DFT (PBE) predicts that the (11-20) surface plane of In2PAs (R3m) (d_slab = 4.3 Å) has an ionization energy of 5.25 eV.

MACE-MPA-0 (machine-learned potential) predicts that the (100) surface plane of rutile HfO2 (d_slab = 4.9 Å) has a surface energy of 1.11 J/m2.

DFT (PBE) predicts that Ga2Al3As5 (I-4m2) has a formation energy of -0.43 eV/atom.

DFT (PBEsol) gives the (11-20) surface of PtIr (R-3m) (9.6 Å film) a mean distance to the nearest neighbour of 2.646 Å, a distance between the film's outermost nuclei of 8.151 Å and a shortest distance between two atoms of 2.591 Å.

PW91 predicts that IrSbS (Pmn21) (remark: doubtful) has a mean electronic relative permittivity of 15.78 and a long-wavelength refractive index (mean over directions) of 3.973.

DFT (PBEsol) predicts that Y4S5O (P21212) has a mean distance from S to its 4 nearest neighbours of 2.731 Å.

PET-OMAD-S (machine-learned potential) predicts that Cu5PdP2As2 (Fmm2) has a shear modulus (Hill average) of 19.39 GPa, a Young's modulus (Hill average) of 54.51 GPa, a highest zone-centre vibration of the computed cell of 381.0 cm⁻¹ and an energy of mixing from Cu3PAs and Pd3PAs in the Pmm2 structure of 32.67 meV/atom.

WC predicts that Fe3Pt6Ni2Ag (C2/m) (remark: doubtful: it includes the strain energy of another functional's geometry) has an energy of mixing from FePt2Ni and FePt2Ag in the P4/mmm structure of 13.78 meV/atom.

PET-MAD-S 1.6 (machine-learned potential) gives Cd2Zn3Se4Te (Imm2) a shear modulus (Hill average) of 21.87 GPa, a Young's modulus (Hill average) of 57.53 GPa, a Poisson's ratio (Hill average) of 0.315, a longitudinal speed of sound in a polycrystal of 3.846 km/s, a transverse speed of sound in a polycrystal of 1.997 km/s and an elastic Debye temperature of 224.1 K.

LAK predicts that neutral Cd on the Li site (site 2 of 4) in Li4PdCdIn2 (R3m) (relative to the pure elements, supercell of 32 atoms) (remark: doubtful: it includes the strain energy of another functional's geometry) has a formation energy of 0.33 eV.

DFT (PBEsol) gives a (101) surface slab of Ni2TlS2 (about 7 Å thick, with oxygen in place of the outermost sulfur) a density of states within about 0.2 eV of the Fermi level of 0.936 states/eV per atom, a spin polarisation near the Fermi level of -32.67 % and a largest spin moment on one atom of 0.276 μB.

vdW-DF-cx predicts that Bi2Te3 (R-3m) has a computed smallest direct gap of 0.225 eV. In the lab, it shows a smallest direct gap of 0.18 eV.

BLYP gives a two-dimensional crystal of MnPS3 (remark: not the ground state) a work function of 4.82 eV.

RPBE predicts that the (11-20) surface plane of Li2FCl (P3m1) (d_slab = 10.7 Å) (remark: doubtful: it includes the strain energy of another functional's geometry) has a surface energy of -0.08 J/m2.

DFT (PBE) gives the (010) surface of PtNiGeSi (Pmc21) (17.9 Å film) a density of states at the Fermi level of 0.475 states/eV per atom.

r2SCAN meta-GGA predicts that a neutral vacancy on the Ge sublattice (site 2 of 2) in Si2CGe (R3m) (relative to the pure elements, supercell of 32 atoms) (remark: doubtful) has a formation energy of -0.18 eV.

DFT (PBEsol) gives Li3GaAl2O6 (C2/m) a mean electron effective mass of 0.53 m_e.

optB88-vdW gives PtPdGeSi (Pmn21) a computed band gap of 0.00 eV.

PET-OMAD-S+D3(BJ) (machine-learned potential) predicts that I-Cu2WS4 has a volume of 19.3 Å³/atom.

DFT (PBE) gives Ni2B (I4/mcm) a computed band gap of 0.00 eV. In the lab, Ni2B (I4/mcm) shows a band gap of 0 eV (metallic, no gap).

DFT (PBE) predicts that the (110) surface of CsKSnCl6 (F-43m) (14.9 Å film) has a computed band gap of 2.68 eV.

r2SCAN meta-GGA predicts that the (110) surface of zinc-blende AlAs (F-43m) (10.0 Å film) has an electron affinity of 4.44 eV. In experiments on AlAs (F-43m), the electron affinity is 3.5 eV (300 K).

DFT (PBEsol) predicts that the (10-10) surface plane of CaCdPb (P-62m) (d_slab = 6.7 Å) has a surface energy of 0.85 J/m2.

PBE0@PBE gives KNa2Nb3S9 (P3m1) a computed band gap of 2.04 eV.

r2SCAN meta-GGA predicts that Cd substituting for Ga in SrCu2Ga (R-3m) (25% Cd) has a lattice constant a of 4.304 Å, a lattice constant c of 15.96 Å, a mean distance from the doped site to its 6 nearest neighbours of 2.599 Å and a change in volume per atom of 2.752 %.

HSE06 hybrid DFT predicts that the (11-20) surface plane of SnGeSTe (R3m) (d_slab = 6.2 Å) has an ionization energy of 4.66 eV.

DFT (PBE) predicts that a neutral vacancy on the Ti sublattice in antiferrodistortive SrTiO3 (relative to the pure elements, supercell of 30 atoms) has a formation energy of 14.60 eV.

rev-vdW-DF2 gives a two-dimensional crystal of ScGe2SbSe5 (P3m1) (1L nanosheet) (remark: doubtful) an electron affinity of 4.34 eV.

HSE06@PBE gives the (010) surface plane of Cd2ZnS2Se (Imm2) (d_slab = 12.1 Å) a computed smallest direct gap of 2.404 eV.

WC predicts that a (110) surface slab of K (about 11 Å thick, with lead in place of the outermost potassium) has a work function of 4.37 eV.

DFT-LDA predicts that an In-for-Ge substitution (next to 6 Te) in SnGe2SeTe2 (P3m1) (1/8 substitution) has a lattice constant a of 4.152 Å, a lattice constant c of 10.33 Å, a mean distance from the doped site to its 6 nearest neighbours of 3.021 Å and a change in volume per atom of 0.162 %.

PET-MAD-S 1.6 (machine-learned potential) predicts that AuCuCd2Pb2 (F222) (remark: without LO-TO splitting) has a highest zone-center phonon frequency of 169 cm-1.